Computed values

When tetragonal Sr-Ir-Ga-Sn compound SrIr$_2$GaSn (P4/nmm) is calculated with DFT-r2SCAN, the lattice constant a is 4.416 Å and the lattice constant c is 10.60 Å.